Q: What does DFT-HSE06 give for BaAg2Ga3 in P6/mmm?
A: The calculated band gap Eg is 0.0 eV.

Task: estimate the DFT-r2SCAN result for MgAg2TeSe4 in P2/m.
Answer: N(E) within ~0.4 eV of EF 0.262 states/eV per atom and energy relative to the Imma ordering with 46% unlike pairs 0.146 meV per atom

Task: estimate the PET-OMat-S (machine-learned potential) result for BaAgZn2 in R-3m.
Answer: formation enthalpy -0.2 eV atom⁻¹

Q: What does DFT-r2SCAN give for Cd2Pb3Sn3S8 in Pmm2 (+1% uniaxial deformation along [100])?
A: The cell length a is 4.127 angstrom, the cell parameter along the b axis is 11.60 angstrom, the c lattice constant is 8.187 angstrom, the density is 6.184 g/cc, the average distance from each atom to its closest neighbor is 2.816 angstrom and the d_min(Sn–first shell) is 2.791 angstrom.

Q: What does DFT-r2SCAN give for Ba2MgAgAl4 in C2/m (-0.8% uniaxial deformation along [010])?
A: The calculated band gap Eg is 0.0 eV.

Q: What does GW (G₀W₀@r2SCAN) give for S in P3221 (+1.5% (11-20) biaxial strain)?
A: The calculated band gap Eg is 3.9 eV.
In the lab, unstrained S (Fddd) shows a band gap of 2.5 eV.

Q: What does DFT-PBEsol give for Cr2Ir in Fd-3m?
A: The cell volume per atom is 12 A^3/atom.

Task: estimate the DFT (LDA) result for Sc4Li3Zn in P4/mmm.
Answer: N(E) within ~0.2 eV of EF 1.375 states/eV per atom

Task: estimate the DFT-PBEsol result for Hf2Cu2SnSiAs2 in P-4m2.
Answer: bulk elastic modulus 131 GPa

Task: estimate the SCAN result for Zn2Y in Fd-3m (remark: doubtful: the average over energy may be far from the value at the Fermi level itself, and can even change the other way).
Answer: N(E) within ~0.2 eV of EF 0.543 states/eV per atom

Q: What does EAM (force field) give for Al2Co5Ni in I4/mmm?
A: The lowest zone-centre optic mode frequency (negative when imaginary) is 96.70 cm-1.

Q: What does DFT-r2SCAN give for CaC4O4 in I41/amd (-1.6% uniaxial strain along [100])?
A: The cell volume per atom is 13 A^3/atom.

Task: estimate the DFT-r2SCAN result for Au5Pd2Zn in I4/mmm.
Answer: calculated band gap Eg 0.0 eV

Task: estimate the PET-MAD-S 1.6 (machine-learned potential) result for Cd3PbSe4 in Pm-3m (at the lattice parameters of Cd3PbS4).
Answer: arithmetic mean of the Voigt and Reuss shear moduli 33.32 GPa, VRH-averaged elastic modulus E 89.81 GPa, C11 190.3 GPa, C12 52.40 GPa, C44 19.51 GPa and polycrystalline Poisson's ratio ν (Hill average) 0.348

Q: What does DFT-r2SCAN give for Ba2CoB2O6 in R-3m (+3.6% (0001) biaxial strain) (remark: doubtful: the average over energy may be far from the value at the Fermi level itself, and can even change the other way)?
A: The N(E) within ~0.4 eV of EF is 0.250 states/eV per atom.

Task: estimate the DFT-PBEsol result for 2H-YCuO2 (-1.2% (10-10) biaxial strain).
Answer: calculated band gap Eg 2.5 eV
Experimentally, unstrained YCuO2 (phase not stated) has an optical gap of 3.5 eV.

Q: What does DFT-PBEsol give for Ti8InC4 in I4/m?
A: The cell volume per atom is 13 A^3/atom.

Q: What does DFT (LDA) give for FeIr4Zn2Sn in P4/mmm?
A: The lowest zone-centre optic mode frequency (negative when imaginary) is 73.61 cm-1.

Task: estimate the TM result for LiVPt2 in P4/mmm.
Answer: N(E) within ~0.2 eV of EF 0.675 states/eV per atom and average vF 4.683 10⁵ m/s

Q: What does optB88-vdW give for Y2CuAgSe4 in C2/m (C2/m order with 100% unlike pairs)?
A: The direction-averaged hole mass mh (harmonic mean) is 0.398 m_e.

Task: estimate the DFT-r2SCAN result for Sc3CoPb3Ge2 in P-62m.
Answer: N(E) within ~0.2 eV of EF 0.628 states/eV per atom, spin polarisation in the vicinity of the Fermi level 1.68 % and largest on-site spin moment 1.380 μB

Task: estimate the r2SCAN+D3(BJ) result for Ga3Se4 in R-3m.
Answer: formation enthalpy -0.5 eV atom⁻¹

Task: estimate the DFT (LDA) result for Sc5SiSe4S in C2/m (-1% (001) biaxial strain).
Answer: N(E) within ~0.4 eV of EF 0.249 states/eV per atom

Task: estimate the DFT-r2SCAN result for AlGa in R-3m (-1% (0001) biaxial strain) (remark: doubtful: the k-mesh, or the interpolation on it, may be too coarse).
Answer: cell volume per atom 16 A^3/atom